Computed values

* RbCuAg2Se2 (C2/m): DFT-PBEsol (remark: without LO-TO splitting) top optical phonon 318 cm⁻¹
* InCuTiCl6 (P312): DFT-PBEsol (remark: without LO-TO splitting) top optical phonon 294 cm⁻¹
* CrNiPd6 (P4/mmm): DFT-PBEsol (remark: not the ground state; doubtful; without LO-TO splitting) top optical phonon 238 cm⁻¹
* Fe6InGe (P4/mmm): MACE-MPA-0 (machine-learned potential) (remark: without LO-TO splitting) top optical phonon 236 cm⁻¹